DFT results

Task: estimate the PBEsol result for SrAl2Si2 (P-3m1) (remark: doubtful).
Answer: phonon-limited resistivity at 300 K 54 μΩ cm